compound, system, theory, remark, result
the reaction SiH2I2* → SiH2I* + I* on Si-terminated tetragonal MoSi2(112) precovered with 4.0 PF3 per nm², 1.24 nm² cell, harmonic transition-state theory on rev-vdW-DF2, "this method missed its lab check on clean surfaces' barriers; the layer has a lower arrangement that the search missed; the surface itself rearranges; counts from the reactant's rearranged layer; the top may be too high, as its layer is in a higher form than the reactant's; the search may have missed a lower arrangement of the layer; any barrier to entering the layer is left out; only an estimate, as no saddle converged", "log10 of the reactive sticking coefficient at 300 °C, neglecting site blocking by the layer -4.0"
Ru(dmpd)2(ads) → Ru(CH₃C(CH)CHC(CH₂)CH₃)(dmpd)(ads) + H(ads) on Ru(0001) bearing 7.5 CO per square nanometre, "1.59 nm² cell, dmpd: 2,4-dimethylpentadienyl", harmonic transition-state theory on RPBE//rev-vdW-DF2, "any barrier to entering the layer is left out; may be too fast, as any rise to the separated fragments isn't counted", "log10 of the reactive sticking coefficient at 300 °C, neglecting site blocking by the layer -36.4"
the reaction Ir(CH2CHCH2)3* → Ir(CH2CHCH2)2(CH2CHCH)* + H* on Ir(111) precovered with 3.1 CH2CHCH2 per nm², 1.61 nm² cell, harmonic transition-state theory on r2SCAN+rVV10//rev-vdW-DF2, "the same calculation in rev-vdW-DF2 missed its lab check on clean surfaces' barriers; the barrier may be far too high, as the path may not begin at the reactant's lowest pose; any barrier to entering the layer is left out; may be too fast, as any rise to the separated fragments isn't counted", "log10 of the reactive sticking coefficient at 300 °C, neglecting site blocking by the layer 0.0"
reaction Mo(CH2CHCH2)Cp(CO)2* → Mo(CH2CCH2)Cp(CO)2* + H* on Mo(321) precovered with 10.8 O per nm², 1.67 nm² cell, harmonic transition-state theory on rev-vdW-DF2, "this method missed its lab check on clean surfaces' barriers; may be too fast, as any rise to the separated fragments isn't counted", "log10 of the reactive sticking coefficient at 300 °C, neglecting site blocking by the layer -8.6"
the reaction SiCl4* → SiCl3* + Cl* on Si-terminated CoSi2(111) precovered with 3.6 CO per nm², 1.12 nm² cell, harmonic transition-state theory on RPBE//rev-vdW-DF2, "may be too fast, as any rise to the separated fragments isn't counted", "log10 of the reactive sticking coefficient at 300 °C, neglecting site blocking by the layer -21.3"
reaction Ni(iPr-dad)2* → Ni(CH3CH(CH3)NCHCHNC(CH3)CH3)(iPr-dad)* + H* on Ni/Si-terminated NiSi(111) precovered with 3.9 I per nm², "1.54 nm² cell, iPr-dad: 1,4-diisopropyl-1,4-diazabutadiene", harmonic transition-state theory on rev-vdW-DF2, "this method missed its lab check on clean surfaces' barriers; any barrier to entering the layer is left out; may be too fast, as any rise to the separated fragments isn't counted", "log10 of the reactive sticking coefficient at 300 °C, neglecting site blocking by the layer -2.0"
the reaction Rh(C2H4)2(acac)* → Rh(C2H4)(acac)* + C2H4* on Rh(111) precovered with 23.5 B per nm², "1.57 nm² cell, acac: acetylacetonate", harmonic transition-state theory on RPBE//rev-vdW-DF2, "the layer has a lower arrangement that the search missed; the surface itself rearranges; the search may have missed a lower arrangement of the layer; may be too fast, as any rise to the separated fragments isn't counted", base-10 logarithm of the reactive sticking coefficient at 300 °C -8.7
the reaction SiHCl3* → SiCl3* + H* on Si-terminated tetragonal WSi2(112) precovered with 9.6 CO per nm², 1.24 nm² cell, harmonic transition-state theory on r2SCAN+rVV10//rev-vdW-DF2, "the same calculation in rev-vdW-DF2 missed its lab check on clean surfaces' barriers; the layer has a lower arrangement that the search missed; the barrier may be far too high, as the path may not begin at the reactant's lowest pose; the saddle has no imaginary mode on a rigid slab; a structure isn't fully relaxed; the surface itself rearranges; counts from the reactant's rearranged layer; the top may be too high, as its layer is in a higher form than the reactant's; the search may have missed a lower arrangement of the layer; may include a further rebuilding of the surface; the layer is metastable; the saddle is mainly another motion than the bond's breaking; may be too fast, as any rise to the separated fragments isn't counted", "log10 of the reactive sticking coefficient at 300 °C, neglecting site blocking by the layer -14.6"
dissociation of adsorbed Co(CH₂CHCH₂)(CO)₃ into adsorbed Co(CH₂CHCH)(CO)₃ and H on N(CH₃)₂-precovered Co/Si-terminated CoSi(100) (2.6 N(CH₃)₂/nm²), 1.56 nm² cell, harmonic transition-state theory on rev-vdW-DF2, "this method missed its lab check on clean surfaces' barriers; may be too fast, as any rise to the separated fragments isn't counted", "log10 of the reactive sticking coefficient at 300 °C, neglecting site blocking by the layer 0.0"
reaction Al(N(CH3)2)3* → Al(N(CH3)2)2* + N(CH3)2* on Al-terminated θ-CuAl2(001) precovered with 1.1 iPr-amd per nm², "1.83 nm² cell, iPr-amd: N,N'-diisopropylacetamidinate", harmonic transition-state theory on optB88-vdW//rev-vdW-DF2, "the same calculation in rev-vdW-DF2 missed its lab check on clean surfaces' barriers; may be too fast, as any rise to the separated fragments isn't counted", "log10 of the reactive sticking coefficient at 300 °C, neglecting site blocking by the layer 0.0"
the reaction Ti(CH3)Cl3* → Ti(CH3)Cl2* + Cl* on Si-terminated C54-TiSi2(111) precovered with 17.6 H per nm², 1.36 nm² cell, harmonic transition-state theory on optB88-vdW//rev-vdW-DF2, "the same calculation in rev-vdW-DF2 missed its lab check on clean surfaces' barriers; the layer has a lower arrangement that the search missed; the barrier may be far too high, as the path may not begin at the reactant's lowest pose; the saddle has no imaginary mode on a rigid slab; the surface itself rearranges; the search may have missed a lower arrangement of the layer; may include a further rebuilding of the surface; may be too fast, as any rise to the separated fragments isn't counted", "log10 of the reactive sticking coefficient at 300 °C, neglecting site blocking by the layer -7.9"
SiH₃CH₃* dissociation into SiH₂CH₃* and H* on Si-terminated TaSi₂(101̄2) with 9.2 preadsorbed Cl atoms per nm², 1.53 nm² cell, harmonic transition-state theory on optB88-vdW//rev-vdW-DF2, "the same calculation in rev-vdW-DF2 missed its lab check on clean surfaces' barriers; the layer has a lower arrangement that the search missed; the surface itself rearranges; the layer rearranges into a higher form than its reference, and a lower one may exist; may include a further rebuilding of the surface; the layer is metastable", "log10 of the reactive sticking coefficient at 300 °C, neglecting site blocking by the layer -11.2"